{"compound": "perovskite SrZrO3 with 1 Zn for Zr and 2 Nb for Zr in 8 formula units", "system": "lowest arrangement found, stress-free, space group P-1, pseudocubic axes a ≤ b ≤ c, single domain at 0 K and fixed strain", "method": "DFT (LDA)", "remark": "the same calculation in r2SCAN+rVV10 missed its lab check", "smallest principal component of the static permittivity tensor": 36.1, "intermediate principal static relative permittivity": 39.5, "static dielectric constant εs (largest principal component)": 51.3}
{"compound": "monoclinic HfO2", "system": "Vac_Hf-Vac_O complex, on the O site with 3 Hf neighbours at a mean 2.08 Å, net spin 0 μB at charge -2 and 1 μB at charge -3, in a metastable form at charge -3", "method": "HISS", "configuration-coordinate difference ΔQ between the q = -2 and q = -3 equilibrium geometries [amu^½ Å]": 3.93, "maximum atomic displacement between charge states -2 and -3 [Å]": 0.36}
{"compound": "the reaction Si3H8* + Br* → SiH3SiH2SiH2* + HBr* on Si-terminated tetragonal WSi2(112) precovered with 6.4 Br per nm²", "system": "1.24 nm² cell", "method": "RPBE//rev-vdW-DF2", "remark": "not checked against measurements; the surface itself rearranges; the layer rearranges into a higher form than its reference, and a lower one may exist; the layer rearranges into a lower form than its reference; the layer has a lower arrangement that the search missed", "reaction energy E_rxn, non-interacting separate adsorbates [eV]": 1.57}
{"compound": "reaction Mo(CH2CHCH2)Cp(CO)2* → Mo(cyclo[CCHCHCHCH])(CH2CHCH2)(CO)2* + H* on Mo(321) precovered with 10.8 O per nm²", "system": "1.67 nm² cell", "method": "harmonic transition-state theory on RPBE//rev-vdW-DF2", "remark": "the barrier may be far too high, as the path may not begin at the reactant's lowest pose; any barrier to entering the layer is left out; may be too fast, as any rise to the separated fragments isn't counted", "log₁₀ of the reaction probability per gas-surface collision at 300 °C, without blocking by the layer": -31.4}
{"compound": "the second transition state in the aqueous oxidation of the Si-Si bond of SiH-Si at a corner of a ten-atom cage cut from silicon and capped with H, as on a (111) face (a cluster model of silicon) by ClO⁻", "system": "3 further explicit waters, etchant at 1 mol/L, multistep oxidation; at this point: Si-O forms, Si-Si breaks and O-Cl breaks", "method": "ωB97M-V/SMD//B3LYP-D4", "Wiberg index of the scissile Si–Si bond to the leaving group": 0.77, "IAO atomic charge at the Si centre [e]": 0.00, "leaving Si atom charge (IAO) [e]": 0.57, "Wiberg bond index of the forming Si–O bond": 0.12}
{"compound": "SiO2(101)-supported In_6 (α-cristobalite phase, 2.4 –OSiMe3 and 2.4 –OH per nm² of surface)", "system": "lowest form found, unreacted with the surface", "method": "rev-vdW-DF2", "remark": "the same calculation in r2SCAN+rVV10 missed its lab check; an atom lies within the surface; may include a change of the surface itself; includes the cost of raising sunken adatoms to the surface", "Eb = [n E_adatom/slab − E_cluster/slab − (n − 1) E_slab]/n [eV]": 1.04}
{"compound": "Si on Ga's site with added H near the interface of Si3N4 on the polar faces of GaN", "system": "3.3 Å into the GaN from interface 1, the Ga face, (0001), of GaN against Si3N4", "method": "DFT-HSE06", "remark": "one site in one model; the passivant doesn't stay bonded at the defect; its depth differs with its charge; not checked against measurements", "E_bind of H (isolated-atom reference, positive = stable against loss of the atom), same charge +1 with and without the atom [eV]": 0.83}
{"compound": "wurtzite ZnO(10-10) fluorinated to 11.9 F/nm²", "system": "C atom (bonded to H and 2 C) of intact adsorbed hexafluoroacetylacetone (enol), coverage 0.75 per nm²", "method": "r2SCAN ΔSCF on r2SCAN+rVV10 geometries", "remark": "its lab check passed, but had no case like this; the surface is metastable, as it has a lower form; at best metastable, as a reacted form is lower; a bond of the surface opens; less sure, as electrons probably drifted into a level that the hole pulls down", "C 1s BE (vs. E_vac of the adsorbate-free surface, one-point calibration to experiment) [eV]": 291.95}
{"compound": "the reactant complex of the gas-phase ligand exchange Ti(CH3CH(CH3)O)4 + Al(CH3)3 → Ti(CH3CH(CH3)O)3(CH3) + Al(CH3CH(CH3)O)(CH3)2", "system": "singlet", "method": "r2SCAN-D4//ωB97X-D3(BJ)", "remark": "not checked against measurements", "ΔH(298 K) relative to separated reactants [kJ mol⁻¹]": -111.0}
{"compound": "Ca-doped zinc-blende ZnS (16.7% of cations replaced)", "system": "stress-free, one quasi-random Zn40Ca8S48 cell", "method": "DFT-r2SCAN", "remark": "not checked against measurements", "a lattice parameter [Å]": 5.529}
{"compound": "clean α-Al2O3(0001)", "system": "etch step CH3Cl(g) → CH3 (on 1 O) + Cl (on 1 Al), with the surface's O-Al and O-Al formed (CH3Cl breaking its C-Cl bond), 1.37 nm² cell", "method": "transition-state theory on HSE06-D3(BJ)//r2SCAN+rVV10", "remark": "not checked against measurements", "log10 of the gas-surface reaction rate per open site in s⁻¹ at 1 Torr and 250 °C, gas phase as the initial state": -2.0, "log10 of the gas-surface reaction rate per open site in s⁻¹ at 1 Torr and 600 °C, gas phase as the initial state": -0.5, "log10 of the rate coefficient in s⁻¹ for crossing the activation barrier from the adsorbed state, 25 °C": -9.4, "log10 of the rate coefficient in s⁻¹ for crossing the activation barrier from the adsorbed state, 250 °C": -0.3, "log10 of the rate coefficient in s⁻¹ for crossing the activation barrier from the adsorbed state, 600 °C": 4.6}
{"compound": "B1 CaO with 1 substitutional Sr on the Ca sublattice per 16-formula-unit supercell", "system": "stress-free, space group Im-3m, pseudocubic axes a ≤ b ≤ c", "method": "DFT-PBEsol", "remark": "not checked against measurements", "unit cell parameter a [Å]": 4.789, "cell length b [Å]": 4.789, "c lattice parameter [Å]": 4.789, "formula-unit volume [Å^3]": 27.46}
{"compound": "O vacancy that has trapped two H in amorphous In–Ga oxide of composition In:Ga = 1:1", "method": "DFT-r2SCAN", "remark": "a learned potential made the glass; not checked against measurements", "site-to-site standard deviation of the lowest H hopping barrier, metal-to-metal hops, q = 0 [eV]": 0.45, "standard deviation across sites of the minimum single-step activation energy for 2 M–H → M–H + OH (M = metal, q = 0) [eV]": 0.09}
{"compound": "Si vacancy with added 3 H near the interface of SiO2 on the polar faces of 4H-SiC", "system": "0.7 Å into the 4H-SiC from interface 1, the Si face, (0001), of 4H-SiC against SiO2", "method": "DFT-r2SCAN", "remark": "one site in one model; one charge is only metastable; the passivant doesn't stay bonded at the defect; the defect moves or rebonds away from this site; includes a wider rearrangement of the stack; its rebonding leaves an atom further out short of a bond; its depth differs with its charge; the same calculation in HSE06 missed its lab check", "Et − Ev (+4/+1), 4H-SiC [eV]": -0.63, "Et − Ev (+3/+1), 4H-SiC [eV]": -1.35}
{"compound": "reaction (Cp)* → cyclo[CCHCHCHCH]* + H* on Ni-terminated δ-Ni2Si(100) (axes b < a < c) precovered with 15.3 Si per nm²", "system": "1.05 nm² cell", "method": "harmonic transition-state theory on RPBE//rev-vdW-DF2", "remark": "the surface itself rearranges; the barrier may be too high, as the path starts above the reactants' lowest state", "lg(k_fwd/s⁻¹) at 200 °C": 2.0, "lg(k_fwd/s⁻¹) at 300 °C": 4.1, "lg(k_fwd/s⁻¹) at 400 °C": 5.7}
{"compound": "zinc-blende ZnSe", "system": "K on Zn's site", "method": "DD-RSH-CAM", "remark": "a charge may not be stable; this method missed its lab check", "(0/1+) donor level above the valence band [eV]": 0.76, "(0/1+) donor level below the conduction band [eV]": 2.32, "(1−/0) acceptor level above the valence band [eV]": 0.94, "(1−/0) acceptor level below the conduction band [eV]": 2.14}
{"compound": "bixbyite In2O3", "system": "Mg_In-N_O complex, charge +2, spin 1, on the In site with 6 O at a mean 2.19 Å, about C1 symmetry, nucleus: In with 5 O at 2.10 to 2.18 Å and 1 N at 2.51 Å, 2.51 Å from the atom with the most spin", "method": "DFT-HSE06", "remark": "the isotropic part lacks core polarization", "Fermi contact hyperfine parameter a of ¹¹⁵In [MHz]": -7.36, "¹¹⁵In anisotropic HF coupling A_aniso (A∥ = A_iso + 2A_aniso) [MHz]": 6.64}
{"compound": "interstitial H in amorphous In-Ga-Zn oxide (In:Ga:Zn = 10:1:1)", "system": "177-atom sample no. 4, Fermi level at the conduction band minimum, against ½H2", "method": "HSE06 (relaxed in HSE06)", "remark": "a learned potential made the glass; the activation energy is too high, to judge by measurements", "E_f + Em (lowest formation energy, long-range migration barrier), q = +1 [eV]": -0.15}
{"compound": "an extra Co atom in silicon-rich hydrogenated amorphous silicon nitride (SiN:H) with 13% H", "system": "charge +2, Fermi level at mid-gap, mean over cells' lowest sites", "method": "r2SCAN+rVV10 on r2SCAN geometries", "remark": "not checked against measurements; the glass is a bond-switching model; charge or spin leaves the guest in some cells; the glass settled further in some cells", "solution energy with respect to elemental bulk Co [eV]": 3.10, "solution energy referenced to the isolated Co atom [eV]": -1.79}
{"compound": "cobalt incorporated on the ruthenium sublattice at the Σ5 (210) symmetric tilt grain boundary about [001] in CsCl-type RuAl", "system": "0.84 solute atoms per nm²", "method": "r2SCAN + Landauer transport", "remark": "this method missed its lab check on pure metals' clean boundaries; what a magnetic solute adds depends strongly on the functional; may not be converged", "solute contribution to the specific grain boundary resistance [fΩ m²]": 0.19, "Sharvin-corrected specific resistance [fΩ m²]": 2.00, "R̄ [%]": 72.8, "area-normalized Landauer conductance [×10¹⁵ S/m²]": 0.3639}
{"compound": "clean Si(001)-2×1, strained by −1.5% in its plane", "system": "neutral N atom on Si's site, 2.29 nm² cell", "method": "r2SCAN+rVV10", "remark": "this method missed its lab check; includes a rearrangement of the surface; the dopant has lost some of that site's bonds", "E_seg, 9th → 2nd layer (negative if favorable) [eV]": -0.97}
{"compound": "trisilylamine adsorbed on Si(100)-(2×1), with one F on each dimer atom", "system": "coverage 0.85 per nm², reacted: split into Si3NH8F (with F from the surface, unbound) and H (on Si), 1 Si-H bond opened", "method": "r2SCAN+rVV10", "remark": "not checked against measurements; other products may be lower", "reactive adsorption energy from the gas (negative if exothermic) [eV]": -1.17}
{"compound": "O3 adsorption complex on clean Cu(110)", "system": "coverage 0.93 per nm², intact", "method": "r2SCAN+rVV10", "remark": "at best metastable, as a reacted form is lower in r2SCAN+rVV10", "Bader charge on the adsorbate (net, positive for electron loss) [e]": -1.20, "ΔΦ [eV]": 0.46}
{"compound": "bare Pt(111)", "system": "ordered monolayer of the phosphonic acid C18H39O3P (R-PO(OH)2 → RPO3H* + ½ H2, R = octadecyl)", "method": "BEEF-vdW on rev-vdW-DF2 geometries", "remark": "not checked against measurements; a small difference, which magnifies errors; at one density or more, includes a rearrangement of the surface", "incremental reaction energy per added molecule (4.28 → 5.00 nm⁻², negative if exothermic) [eV]": 0.6}
{"compound": "HCOOH* → COOH* + H* on Ru(0001) precovered with 1.3 cod nm⁻²", "system": "1.59 nm² cell, cod: 1,5-cyclooctadiene", "method": "RPBE//rev-vdW-DF2", "remark": "the clean surface's cell may differ in width", "ETS(covered) − ETS(clean), both relative to the gas phase [eV]": 0.12}
{"compound": "amorphous Ta2O5 bearing 4.7 OH groups per square nanometer", "system": "C atom (in CH3Al; bonded to 3 H and Al) of the adsorbed product of the step O-H* + O-AlMe2* → (O)2AlMe* + CH4 (earlier: AlMe3 monomer binds at O-H and loses Me as CH4), coverage 0.79 per nm²", "method": "r2SCAN ΔSCF on r2SCAN+rVV10 geometries", "remark": "its lab check passed, but had no case like this; one small patch, and a learned potential made the glass; the surface is metastable, as it has a lower form; the product may have lower forms", "C 1s BE (vs. E_vac of the adsorbate-free surface, one-point calibration to experiment) [eV]": 288.20}
{"compound": "hexagonal Si3Ti5", "space_group": "P63/mcm", "system": "Cl at a vacancy trap on the Si sublattice, Cl next to 9 Ti and 2 Si", "method": "r2SCAN+rVV10 on rescaled r2SCAN geometries", "remark": "not checked against measurements", "interstitial Cl–vacancy binding energy without zero-point correction (positive = attractive) [eV]": 0.99, "energy released when the vacancy captures an interstitial Cl atom (positive if exothermic, with r²SCAN zero-point correction) [eV]": 1.01}
{"compound": "gas-phase ligand exchange MoO2F2 + (CH3)3CNH2 → MoO2((CH3)3CNH)F + HF", "method": "PBE0-D3(BJ)//ωB97X-D3(BJ)", "remark": "the same calculation in ωB97M-V missed its lab check on activation energies; the saddle lies below the separated products", "enthalpy barrier at 298 K with respect to the free reactants on the singlet potential energy surface [kJ mol⁻¹]": 11.3}
{"compound": "interstitial H in amorphous In-Sn-Zn oxide (In:Sn:Zn = 4:1:1)", "system": "charge -1, with H bonded to Sn at 1.75 Å, and 2.53 Å from the nearest O", "method": "DFT-r2SCAN", "remark": "a learned potential made the glass; this method's wavenumbers just missed their lab check", "highest harmonic vibrational frequency of H [cm^-1]": 1682, "H Bader charge [e]": -0.35}
{"compound": "monoclinic ZrO2", "space_group": "P21/c", "system": "Cl on O's site next to Sc on Zr's site, charge -1, spin 1/2, on the O site with 3 Zr at a mean 2.09 Å, about C1 symmetry, nucleus: Zr with 6 O at 2.11 to 2.28 Å and 1 Cl at 2.44 Å, with the most spin", "method": "DD-PBE0 on HSE06 geometries", "remark": "hardly checked against measurements for such a metal; much of the isotropic part may be the PAW potential's error; the isotropic part is numerically unsure by about 3 MHz; the orbital term is left out, and may be large; the isotropic part lacks core polarization", "a_iso(⁹¹Zr) [MHz]": 66.1}
{"compound": "cubic BaO3Zr", "space_group": "Pm-3m", "system": "cubic perovskite structure, in tension along [100], other stresses relaxed", "method": "DFT-r2SCAN", "true stress at 1% elongation [GPa]": 2.68, "true stress at 2.5% elongation [GPa]": 6.25}
{"compound": "vertical stack of monolayer PtSe2 (top) and polar monolayer CuBiP2S6 (bottom)", "system": "√3×√3 on 1×1 cells, rotated by 30°, the polar layer strained to fit, the polar layer's dipole towards PtSe2, which lies on its side with the Cu", "method": "HSE06-D3(BJ) on r2SCAN+rVV10 geometries", "remark": "not checked against measurements", "electrostatic potential difference (top vacuum minus bottom vacuum) [V]": 0.312}